Computed values

- tetragonal spinel ZnV₂O₄, Ru_V, substituted fraction x = 1/8: DFT (r2SCAN) (remark: doubtful: the cells may be in different spin or electronic states, so their differences needn't come from the stated change) ΔE_sub 3.88 eV
- AgCu₅ [Cmmm, orthorhombic]: PET-OMAD-S (machine-learned potential) incompressibility 146 GPa
- Cs₆TeSO₈F₂ [F-43m, cubic]: SevenNet-l3i5 (machine-learned potential) formation enthalpy -1.86 eV/atom
- ScPdNi₄ [F-43m, cubic]: DFT (r2SCAN) unit-cell edge length a 6.706 angstrom
- Ga₂Sn₂Bi [I4/mmm, tetragonal]: PET-OMat-S (machine-learned potential) formation enthalpy 0.09 eV/atom
- Cs₃RbNa₂As₂ [P3m1, trigonal], (11-20) surface plane, 13.5 Å thick layer: DFT (r2SCAN) surface energy per unit area 0.29 J m⁻²
- PdAu₆In₂ [C2/m, monoclinic], (010) surface plane, 6.2 Å thick layer: DFT (r2SCAN) work function 4.76 eV
- Sc₄ZrRh [C2/m, monoclinic], (110) surface plane, 12.6 Å thick layer: BEEF-vdW calculated energy gap 0.00 eV